* glassy AsSbSe (atomic ratio As:Sb:Se = 11:42:47): r²SCAN+rVV10 (remark: a learned potential made the glass) harmonic heat capacity (500 K) 0.255 J/(g K), harmonic heat capacity (600 K) 0.256 J/(g K)